F at the asymmetric 60° grain boundary (-9 3 4)/(-5 -1 20) in C11b MoSi2, lowest arrangement found, 3.32 solute atoms per nm² | RPBE (remark: not checked against measurements; the solute changed the boundary's structure; counted from an added atom in the bulk, though it's lower there on a host's site; may not be converged with the cell's size; a lower structure may exist) | segregation energy from an interstitial site in bulk MoSi2 (negative if bound) (mean per solute atom): -4.35 eV
α-cristobalite SiO2(101) with 4.9 single silanols per nm², Sr atom (bonded to 10 C, and to 2 O of the surface) of intact adsorbed Sr(C5Me5)2, coverage 0.61 per nm² | HSE06 ΔSCF on r2SCAN+rVV10 geometries (remark: not checked against measurements; at best metastable, as a reacted form is lower) | core-level Sr 3d5/2 binding-energy shift (relative to Sr bonded to 10 C in gaseous Sr(C5Me5)2): -0.30 eV
elementary step CH3CH2I* → C2H5* + I* on CH2CHCH2-covered Rh(111) with 3.0 preadsorbed CH2CHCH2 per nm², 1.01 nm² cell | r2SCAN+rVV10//rev-vdW-DF2 (remark: not checked against measurements; the slab's lower magnetic state isn't used) | ΔE_rxn (species adsorbed separately): -1.60 eV
a shorted capacitor of polar (Pca21) ZrO2 (001) between Mo(110) electrodes, 8 cation planes thick, bcc Mo strained to fit the film, abrupt single-domain model, polarization counted from cubic fluorite, with 1/2 H added for each outermost cation at its top interface, polarized toward the top interface | r2SCAN+rVV10 (remark: not checked against measurements; includes any change in the interface's reconstruction) | H incorporation energy at the interface vs. the stoichiometric interface and H2 at 0 K (uncorrected): -0.66 eV per H added
Zr in place of one Ti atom 5.1 Å below the Si/Ti-terminated Ti5Si3(0001) surface | RPBE on rescaled rev-vdW-DF2 geometries (remark: the same calculation in rev-vdW-DF2 missed its lab check on pure metals) | substitutional energy of Zr at the Ti site (μ_Zr and μ_Ti from the pure solids): -0.11 eV
non-crystalline Al2O3 layer over a non-crystalline InGaZnO4 underlayer, added F atom (bonded to 1 Zn at 2.02 Å and 1 In at 2.12 Å with an angle of 100°; 6.0 Å into the amorphous InGaZnO4 from the interface) at an O vacancy with added F (charge +1; 6.0 Å into the amorphous InGaZnO4 from the interface) in a stack | HSE06 ΔSCF (remark: atoms' shifts narrowly missed their lab check; one small model of the interface; includes a wider rearrangement of the stack) | F 1s core-level binding energy referenced to the a-InGaZnO4 VBM (calibrated against one experimental line): 682.44 eV
HfO2(-111) (monoclinic, hydroxylated, 2.3 terminal OH nm⁻² + 2.3 bridging OH nm⁻²), F atom (bonded to Hf of the surface; accepting an H bond from O) of reacted SiMe3F (split into C3H9Si (on O) and F (on Hf)), coverage 0.76 per nm² | HSE06 ΔSCF on r2SCAN+rVV10 geometries (remark: not checked against measurements; other products may be lower) | core-level F 1s binding-energy shift (relative to F bonded to Si in gaseous SiMe3F): -2.63 eV
the reaction CH2C(O)O* → CHC(O)O* + H* on Pt(111) | harmonic transition-state theory on r2SCAN+rVV10//rev-vdW-DF2 (remark: the same calculation in rev-vdW-DF2 missed its lab check on barriers) | 200 °C forward rate constant, log10(k/s⁻¹): 6.8 | 300 °C forward rate constant, log10(k/s⁻¹): 8.0 | 400 °C forward rate constant, log10(k/s⁻¹): 8.8 | common logarithm of the rate constant of the back reaction in s⁻¹ per site, at 300 °C and unit coverages: 6.6
hexagonal La2O3, (Al(La)–Al(La)) defect complex, charge 0, Ci but nearly C2h symmetry, local vibrational mode: the 3rd highest of 7 | RPBE at r2SCAN's lattice (remark: its lab check passed, but had no case like this) | harmonic frequency: 691 1/cm
a single Fe adatom on Ir(111) | transition-state theory on PBEsol with r2SCAN+rVV10's prefactor (remark: the same calculation in r2SCAN+rVV10 missed its lab check on barriers) | single-path hopping rate in the most favourable direction at 25 °C: 5.8e+07 s⁻¹ | single-path hopping rate in the most favourable direction at 100 °C: 5.1e+08 s⁻¹ | single-path hopping rate in the most favourable direction at 250 °C: 6.2e+09 s⁻¹ | single-path hopping rate in the most favourable direction at 400 °C: 2.5e+10 s⁻¹
single S atom inserted into amorphous Ti35Al15N50, mean over cells, at the most stable site | r²SCAN (remark: a most stable site has a host atom moved to another place, and a lower one may have been missed; a learned potential made the glass) | distance from S to the nearest host atom: 2.33 Å | S coordination number: 5.3
amorphous InGaZnO4, O atom (bonded to 1 Ga and 2 Zn; 3.12 Å from the defect) at an O vacancy (charge +2; the missing O was bonded to 4 Zn; nearest metals Zn at 2.3 Å, Zn at 2.4 Å, Zn at 2.4 Å, Zn at 3.3 Å and Zn at 3.4 Å) | r²SCAN (remark: such values missed their lab check; a learned potential made the glass) | ¹⁷O C_Q: 4.73 MHz | quadrupole asymmetry parameter η: 0.14
thermal (non-plasma) ALD of nickel on Ni(111): Ni(Me-amd)2 followed by Zn(C2H5)2, doses: 10 Pa for 2 s then 100 Pa for 10 s, with 5 s purges, Me-amd: N,N'-dimethylacetamidinate | a mean-field microkinetic model on rev-vdW-DF2 (worse than guessing on published processes) (remark: this model missed its lab check; the model has no sink for the precursor's carbon, so any that stays limits growth; no growth of Ni, with solid C favoured; that may be false, as this functional puts deposition too far uphill) | net growth per cycle of nickel at a deposition temperature of 200 °C: 0.00 atoms/nm² | net growth per cycle of nickel at a deposition temperature of 300 °C: 0.00 atoms/nm² | net growth per cycle of nickel at a deposition temperature of 400 °C: 0.0057 atoms/nm²
V2AlC (P63/mmc), Zr migration by the vacancy mechanism, on Al's site, paired with a vacancy of Al | PBEsol on r2SCAN geometries (remark: the same calculation in r2SCAN missed its lab check; an upper bound; diffusion in real samples may be far faster) | diffusion activation energy at the equilibrium vacancy concentration, bulk Al reference: 3.75 eV
amorphous gallium zinc oxide with an atomic Ga:Zn ratio of 5:1, Ga atom (bonded to 4 O; 2.06 Å from the defect) at an O vacancy with two H 2.7 and 4.2 Å away (charge +2; as one H on metal and a hydroxyl; the missing O was bonded to 3 Ga; the metals nearest to the vacant site are Ga at 2.0 Å, Ga at 2.1 Å, Ga at 2.4 Å, Ga at 2.8 Å and Ga at 3.4 Å) | r²SCAN (remark: not checked against measurements; a learned potential made the glass; without the cell's charged background, about 0.2 eV higher per unit of positive charge; with the core hole its sign may differ) | initial-state Ga 1s core-level shift (CLS) from the mean Ga binding energy in the defect-free film: 0.42 eV | initial-state gallium 1s core-electron binding energy minus that of the same atom without the defect: 0.60 eV
TiN(001)/m-HfO2(010)/TiN(001) stack, Ti atom (bonded to 4 N at 2.00 to 2.09 Å, 1 F at 2.27 Å and 1 O at 2.29 Å; bonded to the added F; in the electrode's outer plane) at F on N's site (in the electrode's outer plane) in a stack | r²SCAN (remark: one small model of the interface; the stack has a lower, rebuilt form) | Bader atomic charge QB(Ti) in the electronic ground state: 1.76 e
adsorbate-free Si0.5Ge0.5(001)-2×1, gain peak (mostly the Si-H stretch of SiH bonded to two Ge and Si) in the infrared difference spectrum (after less before, reacting groups only, field normal to the surface, 20 cm-1 line width) of the step SiH3CH3(g) → SiH2CH3* + H* (at the two atoms of one dimer (bare Si and bare Si)), 2.5 nm² cell | r2SCAN+rVV10 (remark: the product may have lower forms) | harmonic vibrational frequency: 2152 1/cm
the intermediate in the aqueous cleavage of the Si-O bond of SiH(SiH3)2-OH (a cluster model of silicon) by water (helped by H3PO4), 3 further explicit waters, etchant at 1 mol/L, associative path; at this point: adduct | B3LYP-D4/C-PCM | Si–O_LG distance (LG: leaving group): 2.074 Å
C (Fd-3m, no. 227), (O(C)–O(C)) defect complex, charge -1, spin 1/2, about Cs symmetry, nucleus: C with 4 C at 1.53 to 1.55 Å, 2.33 Å from the atom with the most spin, mean of 2 alike | HSE | smallest-magnitude principal value of the ¹³C hyperfine tensor: 39.1 MHz | A(¹³C) principal value (second largest in magnitude): 39.4 MHz | largest-magnitude principal value of the ¹³C hyperfine tensor: 51.4 MHz | core contribution to A_iso(¹³C): -3.21 MHz
a shorted capacitor of polar (Pca21) HfO2 (111) between Ru(0001) electrodes, 6 cation planes thick, hcp Ru strained to fit the film, abrupt single-domain model, polarization counted from cubic fluorite, with 1 O removed for each outermost cation at its top interface, polarized toward the top interface | TASK on r2SCAN+rVV10 geometries (remark: the same calculation in HSE06 missed its lab check) | EC − EF at the interface that the polarisation points away from: 2.46 eV | electron injection barrier at the electrode to which the polarization points: 1.96 eV | hole Schottky barrier height with polarization pointing away from the interface: 3.32 eV | hole SBH at the interface on the head side of the polarization vector: 3.82 eV
β-Ga2O3 (C2/m, no. 12), (Fe(Ga)–Li(Ga)) defect complex, charge +1, spin 3, on the Ga site with 4 O at a mean 1.84 Å and the Ga site with 6 O at a mean 2.00 Å, about C1 symmetry, nucleus: O with 2 Ga at 1.89 to 2.01 Å and 1 Li at 1.92 Å, 3.54 Å from the atom with the most spin | HSE | ¹⁷O HFC principal value Aii (lowest in magnitude): 10.2 MHz | intermediate-magnitude principal value of the ¹⁷O hyperfine tensor: 10.6 MHz | ¹⁷O principal hyperfine coupling constant (largest in magnitude): -51.8 MHz | A_iso^core(¹⁷O): 17.7 MHz
ferroelectric o-phase (Pca21) Hf0.5Zr0.5O2 (001) layer between two grounded Mo (110) contacts, 8 cation planes thick, ordered alloy, bcc Mo strained to fit the film, abrupt single-domain model, polarization counted from cubic fluorite, with 1/2 O removed for each outermost cation at its top interface, at the top electrode | TASK on r2SCAN+rVV10 geometries (remark: the same calculation in r2SCAN+rVV10 missed its lab check; includes any change in the interface's bonding) | electron barrier with polarization pointing away from the electrode minus that with it pointing toward the electrode: 0.44 eV
MgO (Fm-3m, no. 225), (Sc(Mg)–V(Mg)) defect complex, charge +2, spin 3/2, about C2v symmetry, nucleus: Sc with 6 O at 2.05 to 2.17 Å, part of the defect, 3.57 Å from the atom with the most spin | DD-PBE0 on HSE06 geometries (remark: not checked against measurements) | nuclear quadrupole coupling constant of ⁴⁵Sc: 6.77 MHz
h-BN, (Al(B)–B(N)) defect complex, at the measured lattice, charge +1, spin 1/2, about Cs symmetry, nucleus: Al with 3 N at 1.77 to 1.99 Å, part of the defect, 2.19 Å from the atom with the most spin | PBEsol on HSE06 geometries | spin density integrated over the atom's Voronoi cell: 0.115 electrons
ferroelectric LiNbO3 (R3c), interstitial Ag | DD-RSH-CAM (remark: a lower state may be missing; less sure for a partly filled d or f shell; a charge may not be stable; the guest may have taken a host atom's site; this method missed its lab check) | trap level Et − Ev (+4/+3): 1.57 eV | trap depth Ec − Et (+4/+3): 4.62 eV | trap level Et − Ev (+3/+2): 2.03 eV | trap depth Ec − Et (+3/+2): 4.16 eV | trap level Et − Ev (+2/+1): 2.25 eV | trap depth Ec − Et (+2/+1): 3.94 eV
bond scission HCOOH(a) → COOH(a) + H(a) on Ru(10-15) with an ethylbenzene adlayer of 1.8 molecules/nm², 1.69 nm² cell, PhEt: ethylbenzene | harmonic transition-state theory on RPBE//rev-vdW-DF2 (remark: the saddle is mainly another motion than the bond's breaking) | common logarithm of the rate constant of the back reaction in s⁻¹ per site, at 300 °C and unit coverages: 4.3
calcium and niobium co-doped GaN, hexagonal BN-like polymorph with planarity enforced, 8.33% and 4.17% of cation sites respectively, stress-free, one quasi-random Ga42Ca4Nb2N48 cell | r2SCAN+rVV10 | effective CN of Ga: 3.7 | average bond length lav of Ga: 1.960 Å | effective CN of Ca: 4.7 | average bond length lav of Ca: 2.273 Å | effective CN of Nb: 3.9 | average bond length lav of Nb: 1.967 Å
polar orthorhombic Hf0.5Zr0.5O2 (space group Pca2_1) with 6.25% of the cations replaced by Sc and 3.12% of the anions replaced by Cl, stress-free, one quasi-random Hf15Zr15Sc2O62Cl2 cell, lowest unconstrained path found for polarization reversal in 32 formula units | r2SCAN+rVV10 | volume per cation site (TS): 33.74 Å³ | calculated Eg (at the transition state): 4.32 eV
monoclinic ZrO2 (P21/c, no. 14), (Cl(O)–Mg(Zr)) defect complex, charge -1, on the O site with 3 Zr at 2.05 to 2.16 Å | r²SCAN (remark: such values missed their lab check) | ΔEB(O 1s) w.r.t. perfect bulk (initial-state approx., 1 atom, 3.5 Å from defect center): -0.09 eV | ΔEB(O 1s) w.r.t. perfect bulk (initial-state approx., 1 atom, 3.7 Å from defect center): -0.17 eV | initial-state O 1s BE shift vs. the perfect crystal (avg. of 2 atoms, 3.9 Å from defect center): -0.08 eV
bare (11-20) face of AlN, neutral Ca atom on Al's site, 1.07 nm² cell | HSE06-D3(BJ)//r2SCAN+rVV10 (remark: r2SCAN+rVV10 missed its lab check; includes a rearrangement of the surface; its electronic state is in doubt) | ΔE_seg from layer 5 to the surface layer (negative = favourable): -3.40 eV | segregation energy from the fifth atomic layer to the second atomic layer (negative if favourable): -1.06 eV | segregation energy from the fifth atomic layer to the third atomic layer, negative if favourable: -0.49 eV | segregation energy from the fifth atomic layer to the fourth atomic layer (negative if favourable): -0.43 eV
a-SiO2 with OH:Si = 1:6 (Si36O75H6 cell), reaction Si-OH + HBr → Si-Br + H2O of one molecule with one Si-OH bond, lowest found in a search over such bonds | r2SCAN on r2SCAN+rVV10 geometries (remark: the same calculation in r2SCAN+rVV10 missed its lab check on reaction energies; the glass is a bond-switching model) | final-state energy relative to the free reactant molecule and pristine glass (by-product in the gas phase, negative if exoergic): 0.30 eV
amorphous indium gallium zinc oxide with an atomic ratio of In:Ga:Zn = 2:1:3, O atom (bonded to 1 In, 1 Ga and 2 Zn; 2.88 Å from the defect) at an O vacancy (charge +2; the missing O was bonded to 2 In and 2 Zn; nearest metals In at 2.3 Å, In at 2.6 Å, Zn at 2.7 Å, Zn at 3.0 Å and Zn at 3.1 Å) | HSE06 on r2SCAN geometries (remark: such values missed their lab check; a learned potential made the glass) | ¹⁷O C_Q: -2.69 MHz